Compound	Symmetry	Functional	Formation enthalpy [eV atom⁻¹]
Ga2 Ni4 Ti1 Y1	P-6m2, No. 187	DFT-r2SCAN	-0.52